Calculated properties

Crystal & Case & Theory & Remark & Sublimation enthalpy at 298 K [kJ/mol] \\
\hline
solid Sn(C7H11N2)2 (C7H11N2 has SMILES CN(C)Cc1ccc[n-]1) & molecular crystal, space group P21/c, 4 formula units per primitive cell & r2SCAN-D4//rev-vdW-DF2 & the same calculation in rev-vdW-DF2 missed its lab check on differences between like compounds & 117.4 \\